Computed values

Crystal & Space group & Theory & Result \\
\hline
Sc2S2Se & No. 166 & vdW-DF3-opt2 & cell volume per atom 22.1 Å³/atom \\
WMoIrRh & Pmmm & DFT-HSE06 & computed bandgap energy 0.00 eV \\